Crystal, Space group, Theory, Remark, Volume per atom [Å3/atom]
orthorhombic CoAg2Cu2, "Fmmm, no. 69", PBEsol, -, 13
cubic Mn3Ge, "Pm-3n, no. 223", TM, doubtful, 11
monoclinic Pb5SnSeS5, "Pm, no. 6", PET-OMat-S (machine-learned potential), -, 27
rhombohedral CoPd2Ni4, "R3m, no. 160", PBEsol, -, 12